Simulation summary

formula	case	theory	remark	BE(Co 2p3/2) relative to the Fermi edge with single-line experimental calibration [eV]
bare Co(0001)	surface Co atom (bonded to 9 Co, and to S of the adsorbate; 0.1 Å above the adsorbate-free surface's top heavy atom; one of 2 alike) beside intact adsorbed MeSH, coverage 1.19 per nm²	PBEsol ΔSCF on r2SCAN+rVV10 geometries	its lab check passed, but had no case like this; its calibration, in a metal, may not carry over; at best metastable, as a reacted form is lower; about the mean of a spin-split line	778.23